{"formula": "SrAlPbH", "sg": "P3m1, No. 156", "xc": "HSE", "formation energy from the elements [eV per atom]": -0.42}